the gas-phase ion-pair formation e⁻ + Rh(CO)(CNMe) → Rh(CNMe)⁻ + CO⁺ + e⁻, CNMe: methyl isocyanide / r²SCAN-D4//ωB97X-D3(BJ) (remark: not checked against measurements) / thermodynamic threshold energy at 0 K: 14.87 eV
electron-induced heterolytic cleavage BFCl2 → BCl2⁺ + F⁻ in the gas phase / PBE0-D3(BJ)//ωB97X-D3(BJ) (remark: not checked against measurements) / thermodynamic threshold energy at 0 K: 11.13 eV
gas-phase ion-pair formation e⁻ + InCl2(dmp) → InCl(dmp)⁺ + Cl⁻ + e⁻, dmp: 3-dimethylaminopropyl / r²SCAN-D4//ωB97X-D3(BJ) (remark: not checked against measurements) / thermodynamic threshold energy at 0 K: 6.50 eV
the gas-phase dissociative ionization e⁻ + GeMe3(SiCl3) → GeMe2(SiCl3)⁺ + CH3 + 2 e⁻ / r²SCAN-D4//ωB97X-D3(BJ) (remark: not checked against measurements) / thermodynamic threshold energy at 0 K: 10.00 eV
the gas-phase dissociative electron attachment e⁻ + ZrCpH → ZrH⁻ + Cp / CCSD(T)//ωB97X-D3(BJ) (remark: not checked against measurements) / thermodynamic threshold energy at 0 K: 4.01 eV
ionizing electron–molecule collision e + Ag(OH) → OH + Ag⁺ + 2e in the gas phase / PBE0-D3(BJ)//ωB97X-D3(BJ) (remark: not checked against measurements) / thermodynamic threshold energy at 0 K: 9.82 eV
gas-phase dissociative electron attachment e⁻ + GeH2(SMe2) → GeH(SMe2) + H⁻ / PBE0-D3(BJ)//ωB97X-D3(BJ) (remark: not checked against measurements) / thermodynamic threshold energy at 0 K: 2.27 eV
the gas-phase ion-pair formation e⁻ + tfac → CH3C(O)CHCCF3⁺ (as loosely held pieces) + O⁻ + e⁻, parent molecule: the neutral radical of the trifluoroacetylacetonato ligand / ωB97M-V//ωB97X-D3(BJ) (remark: not checked against measurements) / thermodynamic threshold energy at 0 K: 11.54 eV